With PBEsol on r2SCAN+rVV10 geometries, we obtain for a shorted capacitor of polar (Pca21) ZrO2 (111) between Ru(0001) electrodes (6 cation planes thick, hcp Ru strained to fit the film, abrupt single-domain model, polarization counted from cubic fluorite, with 1 O added for each outermost cation at its top interface) (remark: not checked against measurements) a change in mean electron barrier of both interfaces on polarization reversal (P<sub>up</sub> − P<sub>down</sub>) of -0.28 eV and an energy difference between the two polarisation directions (upward minus downward) of -0.39 J m-2.
With TASK on r2SCAN+rVV10 geometries, we obtain for an orthorhombic (Pca2_1) ZrO<sub>2</sub>(001) ferroelectric capacitor with Ti-terminated TiN(111) electrodes at zero bias (8 cation planes thick, rock-salt TiN strained to fit the film, abrupt single-domain model, polarization counted from cubic fluorite, with 1 O removed for each outermost cation at its top interface) (remark: not checked against measurements; a band edge is near the Fermi level in r2SCAN+rVV10, so carriers may spill into the film; electrons in the film probably pin an interface's barrier) a change in mean electron barrier of both interfaces on polarization reversal (P<sub>up</sub> − P<sub>down</sub>) of -0.32 eV.
With PBEsol on r2SCAN+rVV10 geometries, we obtain for a Pca2_1 Hf<sub>0.5</sub>Zr<sub>0.5</sub>O<sub>2</sub>(111) ferroelectric capacitor with Pt(111) electrodes under short-circuit boundary conditions (6 cation planes thick, ordered alloy, fcc Pt strained to fit the film, abrupt single-domain model, polarization counted from cubic fluorite, with 1 O removed for each outermost cation at its top interface) (remark: not checked against measurements; an electrode reconstructed) a change in mean electron barrier of both interfaces on polarization reversal (P<sub>up</sub> − P<sub>down</sub>) of -0.28 eV and an energy difference between the two polarisation directions (upward minus downward) of 0.67 J m-2.
Calculations on a wurtzite Al<sub>0.67</sub>Sc<sub>0.33</sub>N(0001) film sandwiched between two Pt(111) electrodes under short-circuit boundary conditions (8 cation planes thick, ordered alloy with zigzag chains of the rarer cation, fcc Pt strained to fit the film, abrupt single-domain model, with Nb in place of the metal of the electrode's first plane at its top interface) with r2SCAN+rVV10 (remark: not checked against measurements; an electrode reconstructed) yield a change in mean electron barrier of both interfaces on polarization reversal (P<sub>up</sub> − P<sub>down</sub>) of 0.21 eV, an energy difference between the two polarisation directions (upward minus downward) of 2.58 J m-2 and a top-contact voltage for zero energy difference between opposite polarizations, to linear order of -1.16 V.
Calculations on tetragonal (P4mm) PbZr<sub>0.5</sub>Ti<sub>0.5</sub>O<sub>3</sub>(001) sandwiched between short-circuited Pt(001) electrodes (16 cation planes thick, ending in (Zr,Ti)O2 below and PbO above, ordered alloy, fcc Pt strained to fit the film, abrupt single-domain model) with LDA on r2SCAN+rVV10 geometries (remark: not checked against measurements) yield a change in mean electron barrier of both interfaces on polarization reversal (P<sub>up</sub> − P<sub>down</sub>) of -0.11 eV and an energy difference between the two polarisation directions (upward minus downward) of -0.49 J m-2.
With PBEsol on r2SCAN+rVV10 geometries, we obtain for a shorted metal/Al<sub>0.67</sub>Sc<sub>0.33</sub>N/metal structure ((0001)-oriented wurtzite film, Ru(0001) electrodes) (8 cation planes thick, ordered alloy with zigzag chains of the rarer cation, hcp Ru strained to fit the film, abrupt single-domain model, with 1/3 N added for each outermost cation at its top interface) (remark: not checked against measurements) a change in mean electron barrier of both interfaces on polarization reversal (P<sub>up</sub> − P<sub>down</sub>) of -0.17 eV and an energy difference between the two polarisation directions (upward minus downward) of -1.11 J m-2.